crystal, theory, remark, activation energy from the adsorbed reactant [eV]
CH₂CC* → CHCC* + H* on Ru(10-15), optB88-vdW//rev-vdW-DF2, the same calculation in rev-vdW-DF2 missed its lab check, 0.94